compound, case, method, remark, result
"Al2O3(0001) (α phase, clean surface)", "ordered monolayer of the phosphonic acid C4H11O3P (R-PO(OH)2 → RPO3H* + H*, R = butyl, H* on a surface anion), coverage 5.11 molecules nm⁻², 1 per surface cell", r²SCAN+rVV10 on rev-vdW-DF2 geometries, "this kind of calculation missed its lab check; such changes were mostly too negative; protons moved, so the layer isn't quite the equation's product; includes a rearrangement of the surface", "work function shift relative to the uncoated surface, from the vacuum potential step in the absence of band bending -0.04 eV"
bare m-HfO2(001) surface, "ordered monolayer of the carboxylic acid C11H5F17O2 (R-COOH → RCOO* + H*, R = 1H,1H,2H,2H-perfluorodecyl, H* on a surface anion), coverage 3.79 molecules nm⁻², 1 per surface cell", optB88-vdW on rev-vdW-DF2 geometries, this kind of calculation missed its lab check; such changes were mostly too negative; includes a rearrangement of the surface, "work function shift relative to the uncoated surface, from the vacuum potential step in the absence of band bending -0.03 eV"
bare Cu(111), "ordered monolayer of the amine C10H6F17N (R-NH2 → RNH2*, R = 1H,1H,2H,2H-perfluorodecyl), 2.6 molecules per nm², 1 per cell", r²SCAN+rVV10 on rev-vdW-DF2 geometries, this kind of calculation missed its lab check; such changes were mostly too negative, ΔΦ -1.06 eV